First-principles data

| compound | space group | system | functional | remark | result |
|---|---|---|---|---|---|
| grain boundary diffusion of Mn along the Σ5 (210)[001] symmetric tilt grain boundary in fcc Rh | - | - | DFT (r2SCAN) | this method missed its lab check | energy of substitutional Mn relative to the lowest-energy Mn configuration there 0.00 eV; energy of the Mn_Rh–V_Rh pair relative to the most stable Mn state there 0.86 eV; excess energy of interstitial or interstitialcy Mn over the most favorable Mn state there 0.83 eV |
| amorphous InZnO_x (In/Zn = 5/1) | - | O atom (bonded to 3 In; to 4 In without the defect; 2.61 Å from the defect) at an O vacancy (charge +2; the missing O was bonded to 4 In; nearest metals In at 2.2 Å, In at 2.2 Å, In at 2.4 Å, In at 2.4 Å and In at 3.0 Å) | DFT (r2SCAN) | not checked against measurements; a learned potential made the glass; without the cell's charged background, about 0.2 eV higher per unit of positive charge; with the core hole its sign may differ | initial-state ΔBE(O 1s) vs. the O mean in the defect-free film 0.20 eV; initial-state O 1s core-level binding energy shift relative to the same atom in the defect-free structure 0.29 eV |
| 4H-SiC | P63mc | P on C's site next to a vacancy of C, on the hexagonal site of C and the hexagonal site of C, net spin 1 μB at charge 0 and 0 μB at charge -1 | DFT (r2SCAN) | one charge is never the lowest (negative U); the carrier changes its orbital on the way; such barriers missed their lab check, and real ones can be far lower | height of the crossing point above the initial-state minimum in the configuration coordinate diagram, electron capture at q = 0 0.01 eV; ΔE_b for e⁻ capture (Marcus), initial charge state 0 0.02 eV; non-radiative hole-capture barrier by Marcus theory, starting from charge state -1 0.56 eV |
| free-standing (100) slab of polar orthorhombic (Pca21) ZrO2 with 6 cation layers | - | P ∥ c, bare 1×2 slab cell, 1 La-for-Zr and 1 F-for-O substitutions per 51 Å², dopants in the cation layer just below the surface | r2SCAN+rVV10 | not checked against measurements | solution energy of lanthanum for host + hexagonal La2O3 + HF → La-doped host + monoclinic ZrO2 + H2O -0.765 eV per La; vacuum-level offset of the doped film minus that of the undoped film (dopant-side face relative to the opposite face) 0.55 eV |
| clean Ru(0001) surface | - | C atom (bonded to H, 2 C and Co, and to Ru of the surface; one of 4 alike) of intact adsorbed CoCp2, coverage 0.99 × 10¹⁴ cm⁻² | r2SCAN ΔSCF on r2SCAN+rVV10 geometries | not checked against measurements; may be in another magnetic state | work-function-corrected C 1s binding energy shift vs. C with 4 bonded H neighbours in CH4 vapour (Φ of the adsorbate-free surface added) -1.39 eV; C 1s binding-energy shift excluding final-state relaxation, with the pre-adsorption surface work function added (reference: C bonded to 4 H in gas-phase CH4) 3.40 eV; final-state (FS) term of the C 1s CLS (ref. C bound to 4 H in CH4 gas, adsorbate-free surface WF added) -4.79 eV |
| V_O near the SiO2/Al0.25Ga0.75N interface on the polar faces of Al0.25Ga0.75N | - | 1.8 Å into a-SiO2 from interface 2, N-face Al0.25Ga0.75N(000-1)/a-SiO2, site bonded to 1 Ga and 1 Si | HISS | one site in one model; the defect moves or rebonds away from this site; not converged with the cell's size; the same calculation in HSE06 missed its lab check | trap energy E_T − E_V for the +2/0 transition, with respect to the Al0.25Ga0.75N valence band 2.60 eV |
| amorphous InGaO_x (In/Ga = 1/2) | - | Ga atom (bonded to 6 O; 3.73 Å from the defect) at an O vacancy (charge 0; the missing O was bonded to 1 In and 2 Ga; nearest metals Ga at 1.6 Å, In at 1.7 Å, Ga at 1.9 Å, Ga at 3.0 Å and Ga at 3.4 Å) | DFT (r2SCAN) | not checked against measurements; a learned potential made the glass; with the core hole its sign may differ | initial-state ΔBE(Ga 1s) vs. the Ga mean in the defect-free film -0.04 eV; initial-state Ga 1s core-level binding energy shift relative to the same atom in the defect-free structure 0.13 eV |
| HfZrO4 | Pc | Si substitutional on Hf complexed with a Sc substitutional on Hf, polar orthorhombic phase, Hf and Zr in alternate (001) planes, charge -1, C1 symmetry, atom: the defect's Si, with 4 O as neighbours | DFT (r2SCAN) | the structure may be metastable in r2SCAN | largest principal self-force constant with all other atoms frozen 40.7 eV/Å²; intermediate principal value of the onsite force-constant tensor Φ_ii (all other atoms clamped) 36.4 eV/Å²; smallest eigenvalue of the on-site force-constant matrix with all other atoms held fixed 26.0 eV/Å² |